Simulation summary

Within one-shot HSE06 on r2SCAN+rVV10 orbitals and geometries, an M-phase (P21/c) Hf0.5Zr0.5O2 (011) film with 8 layers of metal ions and vacuum on both sides (alternating Hf/Zr layers, NH substituted for O at 3 site(s) per 38 Å² cell on each side) (remark: not checked against measurements; sensitive to the arrangement of H; the k-mesh can miss a band edge) is found to have an ionisation energy on the higher-vacuum-level side of 5.96 eV, an ionization energy of the surface with the lower vacuum level of 5.93 eV, an E_vac − E_CBM at the surface with the higher vacuum level of 1.19 eV, a χ (surface with lower E_vac) of 1.16 eV and a computed energy band gap (counting any surface states) of 4.77 eV.
Within ωB97M-V/C-PCM//B3LYP-D4 with no outer waters, the formation of dissolved [Zn(S2O3)(H2O)5] from [Zn(H2O)6]²⁺ and S2O3²⁻ in water with release of H2O (ligand, in any protonation state: thiosulfate) (remark: the same calculation in ωB97M-V/SMD missed its lab check) is found to have a base-10 logarithm of the binding constant K at 25 °C of 13.3.
the gas-phase reaction Zn(C2H5)(dmap) → Zn(C2H5)(CH3) + CH3N(CH3)CH2CHO (dmap: 1-dimethylamino-2-propoxide) was studied in rev-vdW-DF2//PBE0-D3(BJ) (remark: not checked against measurements), where its ΔH_rxn at 298 K equals 141.9 kJ mol⁻¹.
Within transition-state theory on r2SCAN+rVV10, tricarbonyl(trimethylenemethane)ruthenium adsorbed on a full inhibitor layer of pivalic acid (bound by tBuCOOH → C5H9O2* + ½ H2; 3.8 per nm²) on bare Ru(0001) (1.57 nm² cell, gas at 10 Pa) (remark: not checked against measurements; with estimated vibrations) is found to have a log10 θ_mol,eq (fractional, non-reactive) at 250 °C of -8.5.